DFT results

orthorhombic ZrNiAs (Cmcm) by DFT (LDA) => N(E) within ~0.2 eV of E<sub>F</sub> 0.795 states/eV per atom
orthorhombic Co<sub>5</sub>Si<sub>3</sub> (Cmmm), on the lattice of Co5Ge3 by DFT-r2SCAN => N(E) within ~0.2 eV of E<sub>F</sub> 0.646 states/eV per atom, spin polarization ratio near the Fermi energy -14.30 %, largest atomic spin magnetic moment 1.401 μ_B
tetragonal Ba<sub>2</sub>IrO<sub>4</sub> (I4/mmm), +2% biaxial strain in the (001) plane by DFT-r2SCAN => N(E) within ~0.2 eV of E<sub>F</sub> 0.575 states/eV per atom, strain energy per atom 10.67 meV/atom, mean in-plane stress σ<sub>∥</sub> (positive = tensile) 5.410 GPa
tetragonal SrNi<sub>2</sub>SiGe (I4mm) by DFT (LDA) => N(E) within ~0.2 eV of E<sub>F</sub> 0.621 states/eV per atom
orthorhombic SrPd<sub>2</sub>AsP<sub>3</sub> (Imm2) by DFT-PBEsol => N(E) within ~0.2 eV of E<sub>F</sub> 0.197 states/eV per atom
Ni3AgSb2Bi (Cm) by BLYP => N(E) within ~0.2 eV of E<sub>F</sub> 0.451 states/eV per atom
FeB-type TiB, -2.4% biaxial strain in the (010) plane by rVV10 => N(E) within ~0.2 eV of E<sub>F</sub> 0.498 states/eV per atom, strain energy per atom 20.52 meV/atom, mean in-plane stress σ<sub>∥</sub> (positive = tensile) -13.41 GPa
AgCuAu2Sn2 (Immm), -2% uniaxial strain along [100] by DFT-r2SCAN => N(E) within ~0.2 eV of E<sub>F</sub> 0.322 states/eV per atom, strain energy per atom 1.380 meV/atom, uniaxial tensile stress (negative in compression) -0.867 GPa
fcc Fe (Fm-3m), -1% uniaxial strain along [110] by DFT (LDA) => N(E) within ~0.2 eV of E<sub>F</sub> 1.261 states/eV per atom, average band velocity magnitude at E<sub>F</sub> 3.257 10⁵ m/s, spin polarization ratio near the Fermi energy -13.06 %, largest atomic spin magnetic moment 2.326 μ_B; vs lab value: unstrained Fe (fcc, Fm-3m): ordered moment = 0.7 μB (for Fe, metastable fcc phase)
tetragonal YPt<sub>2</sub>Ge<sub>2</sub> (P4/nmm), at 12 GPa by HISS+SOC => N(E) within ~0.2 eV of E<sub>F</sub> 0.321 states/eV per atom
orthorhombic Hf<sub>3</sub>Ti<sub>2</sub>In<sub>3</sub> (Immm), +1.2% shear strain between [001] and [100] by HSEsol+SOC => N(E) within ~0.2 eV of E<sub>F</sub> 0.534 states/eV per atom
tetragonal LuCrRh₆ (P4/mmm) by DFT-r2SCAN => N(E) within ~0.2 eV of E<sub>F</sub> 0.762 states/eV per atom, polycrystalline shear modulus in the Voigt-Reuss-Hill approximation 122.2 GPa, VRH Young's modulus 310.8 GPa, stiffness matrix element C11 354.2 GPa, stiffness matrix element C12 174.3 GPa, stiffness matrix element C13 160.9 GPa
W by LAK => N(E) within ~0.2 eV of E<sub>F</sub> 0.349 states/eV per atom, average band velocity magnitude at E<sub>F</sub> 8.695 10⁵ m/s
tetragonal Be<sub>2</sub>GeSiBi<sub>4</sub> (I-4) by DFT-PBEsol => N(E) within ~0.2 eV of E<sub>F</sub> 0.052 states/eV per atom
Ca2NiN2 (C2/m) by DFT (LDA) => N(E) within ~0.2 eV of E<sub>F</sub> 0.415 states/eV per atom
rhombohedral Sc<sub>2</sub>TeS (R3m), -1% biaxial strain in the (10-10) plane by DFT-PBEsol (remark: doubtful: the k-mesh, or the interpolation on it, may be too coarse) => N(E) within ~0.2 eV of E<sub>F</sub> 0.201 states/eV per atom, average band velocity magnitude at E<sub>F</sub> 2.892 10⁵ m/s